We ran PET-OMat-S+D3(BJ) (machine-learned potential) on Tl2TeS4 (C2/m) and found that its mean atomic volume is 26.0 Å^3/atom.

When In8AsP3Sb4 (C2) is calculated with PET-OMAD-S (machine-learned potential), the mean atomic volume is 29.9 Å^3/atom.